First-principles data

HgWO4 (C2/c, #15)
functional: DFT-PBE
magnetic moment per atom: 0.0 μ_B/atom

Cs3AuF6 (C2/m)
functional: DFT-r2SCAN
magnetic moment per atom: 0.0 μ_B/atom

GaGeBr3 (R3c)
functional: vdW-DF-cx
magnetic moment per atom: 0.0 μ_B/atom

CsW2F7 (P4/mmm, #123)
functional: r2SCAN+U+rVV10
magnetic moment per atom: 0.0 μ_B/atom

Cs3AuO2 (Ibam, #72)
functional: DFT-r2SCAN
magnetic moment per atom: 0.0 μ_B/atom

KTlHfCl6 (Pc, #7)
functional: HSEsol
magnetic moment per atom: 0.0 μ_B/atom

Mn2P (F-43m, #216)
functional: DFT-r2SCAN
magnetic moment per atom: 0.3 μ_B/atom

MgMnP2O6 (P312)
functional: r2SCAN+U
magnetic moment per atom: 0.0 μ_B/atom

BaSnSi3O9 (P-6c2, #188)
functional: DFT-r2SCAN
magnetic moment per atom: 0.0 μ_B/atom

La2LuCl9 (P63/m)
functional: DFT-HSE06
magnetic moment per atom: 0.0 μ_B/atom

CrTiO3 (Ibca, #73)
functional: r2SCAN+U+rVV10
magnetic moment per atom: 0.8 μ_B/atom

KMnAlO4 (P2/m, #10)
functional: r2SCAN+U
magnetic moment per atom: 0.0 μ_B/atom

BeMnSiO4 (I2_12_12_1, #24)
functional: r2SCAN+U
magnetic moment per atom: 0.0 μ_B/atom

NaHgCl3 (I4mm, #107)
functional: r2SCAN+rVV10
magnetic moment per atom: 0.0 μ_B/atom

U3Pd3Ga8 (C2/m, #12)
functional: DFT-r2SCAN
magnetic moment per atom: 0.0 μ_B/atom

HgAuSBr (P2_1/m, #11)
functional: DFT-r2SCAN
magnetic moment per atom: 0.0 μ_B/atom

Na2Mn(SO4)F2 (C222_1, #20)
functional: DFT-r2SCAN
magnetic moment per atom: 0.0 μ_B/atom

Mg2Rh3Bi (Immm, #71)
functional: DFT-r2SCAN
magnetic moment per atom: 0.0 μ_B/atom

Ba2PCl (R-3m)
functional: DFT-r2SCAN
magnetic moment per atom: 0.0 μ_B/atom

D022 TaGa3
functional: DFT-r2SCAN
magnetic moment per atom: 0.0 μ_B/atom

RbAlF4 (I4_1/a, #88)
functional: DFT-PBE
magnetic moment per atom: 0.0 μ_B/atom

TaReB2 (Amm2, #38)
functional: DFT-r2SCAN
magnetic moment per atom: 0.0 μ_B/atom

NbIrAl (P-62c)
functional: DFT-r2SCAN
magnetic moment per atom: 0.0 μ_B/atom

Pt2SBr2 (I-4m2, #119)
functional: HSE06+D3
magnetic moment per atom: 0.0 μ_B/atom